Simulation summary

1. BN (F-43m), N-on-B antisite defect, charge -1, spin 1/2, about Cs symmetry, nucleus: B with 4 N at 1.51 to 1.59 Å, 1.51 Å from the atom with the most spin: r²SCAN on HSE06 geometries (remark: in a test radical the isotropic part was over 25% off the all-electron value) isotropic ¹¹B hyperfine coupling a -7.29 MHz, axial ¹¹B hyperfine coupling b (A∥ = a + 2b) 2.16 MHz